First-principles data

alpha-Mg2C3 was studied in DFT-PBEsol, where its calculated electronic band gap equals 1.57 eV. Within DFT-HSE06, Ag2HgGeSOTe2 (P1) (biaxially strained by +0.5% in the (001) plane) is found to have a calculated electronic band gap of 0.31 eV. KNaNb2O6 (Amm2) was studied in DFT-r2SCAN, where its calculated electronic band gap equals 2.49 eV. CsRbPdSi2 (P3m1) was studied in HSE12, where its calculated electronic band gap equals 1.13 eV. Within r2SCAN+rVV10, BaNb6O16 (Amm2) is found to have a calculated electronic band gap of 2.12 eV. Within DFT-r2SCAN, LuZrInAl (P4mm) (on the lattice of HfZrInAl) is found to have a calculated electronic band gap of 0.00 eV. Within DFT (LDA), MnFeRhGe (F-43m) (under biaxial strain of -2.4% in the (111) plane, other dimensions fixed) is found to have a calculated electronic band gap of 0.00 eV. Ru2As2TeSe (P-1) (at 2 gigapascals) was studied in r2SCAN0, where its calculated electronic band gap equals 2.51 eV. MgPt4PdSb (P4/mmm) (biaxially strained by -1.5% in the (001) plane) was studied in DFT-r2SCAN, where its calculated electronic band gap equals 0.00 eV. NbMo2SiN2 (P4mm) was studied in DFT-HSE06, where its calculated electronic band gap equals 0.00 eV. Within GW (G₀W₀@r2SCAN), PdSiSe3 (C2/m) (ε_[100] = -2%, uniaxial) is found to have a calculated electronic band gap of 1.94 eV. Within DFT-HSE06, Pt5AgP (P4/mmm) is found to have a calculated electronic band gap of 0.00 eV. IrCo3Ru (R3m) was studied in mBEEF, where its calculated electronic band gap equals 0.00 eV. SnZr2Te3Se3 (P3m1) was studied in HSE06+D3(BJ), where its calculated electronic band gap equals 0.00 eV. Within AM05, Zn4SSe3 (Amm2) (ε_[010] = -0.5%, uniaxial) is found to have a calculated electronic band gap of 1.56 eV. PtAgCuAl (Pmmm) (-1.6% biaxial strain in the (001) plane) was studied in WC, where its calculated electronic band gap equals 0.00 eV.